Simulation summary

| Formula | Symmetry | Theory | Volume [Å³/atom] |
|---|---|---|---|
| cubic Ag-Au-In compound AgAu₂In | F4̄3m | PBE+D3(BJ) | 18.1 |